PET-OMAD-S (machine-learned potential) predicts that a neutral Zn vacancy in rhombohedral ZnRh3Ca2 in R-3m (24-atom supercell, referenced to the pure elements) has a formation enthalpy of 2.36 eV.
HSE06 hybrid DFT predicts that a neutral Sn vacancy in tetragonal Sn2PbSSe2 in I4/mmm (30-atom supercell, referenced to the pure elements) (remark: doubtful: it includes the strain energy of another functional's geometry) has a formation enthalpy of 0.65 eV.